Simulation summary

* gas-phase reaction MnF2 → MnF + F: a collision-limit estimate on CCSD(T)//PBE0-D3(BJ) (remark: not checked against measurements) upper limit of log10 k∞ (k∞ in s⁻¹) at 200 °C -42.6, upper limit of log10 k∞ (k∞ in s⁻¹) at 300 °C -32.3, upper limit of log10 k∞ (k∞ in s⁻¹) at 400 °C -25.0
* gas-phase reaction Cr(dmamp)3 → Cr(dmamp)2 + dmamp, dmamp: 1-dimethylamino-2-methyl-2-propoxo: a collision-limit estimate on PBE0-D3(BJ) (remark: not checked against measurements) upper limit of log10 k∞ (k∞ in s⁻¹) at 200 °C -5.6, upper limit of log10 k∞ (k∞ in s⁻¹) at 300 °C -0.6, upper limit of log10 k∞ (k∞ in s⁻¹) at 400 °C 2.8